Computed values

According to r²SCAN on r²SCAN+rVV10 geometries, a free-standing (001) film of 6 cation layers cut from polar orthorhombic (Pca21) ZrO2 (polar axis c, 1×2 cell, with 1 × (OH⁻ added on the positive face and H⁺ added on the negative face) per 53 Å² cell) (remark: not checked against measurements; includes the effect of the field from its faces' net charge; rough, as the bare film leaves this phase) has an adsorption energy ΔE_ads of H₂O on the bare slab, normalized per pair of surface charges added (negative if stabilizing) of -0.957 eV.

According to r²SCAN on r²SCAN+rVV10 geometries, a freestanding Hf₀.₅Zr₀.₅O₂ membrane with (101) faces and 8 cation layers, derived from the polar oIII polymorph (Pca2_1) (P ∥ c, alternating Hf/Zr planes, 4 H₂O(ads)/37 Å² on each face) (remark: the same calculation in r2SCAN+rVV10 missed its lab check; includes the effect of the field from its faces' net charge; it may have no barrier to the lower form; only metastable) has a total-energy change on adsorption per H₂O added to the pristine slab (negative if stabilizing) of -1.321 eV.